The (110) surface of zinc-blende GaAs (F-43m) (12.1 Å film) was studied in PBEsol, where its average nearest-neighbor distance equals 2.451 Å, its film thickness (nucleus to nucleus) equals 10.56 Å and its shortest interatomic distance equals 2.435 Å.